Simulation summary

At the LDA level, perovskite-type SrTiO3 with 1 Ti atom and 2 O atoms removed from a cell of 4 formula units (most stable of the configurations tested, unstressed) (remark: not checked against measurements) shows an energy relative to 0.75 perovskite SrTiO3 + 0.25 rock-salt SrO of 639.3 meV per formula unit.